W2Ta (space group Fmmm, #69) by DFT-PBE => density of states within about 0.2 eV of the Fermi level 0.438 states/eV per atom, mean Fermi velocity 7.792 10⁵ m/s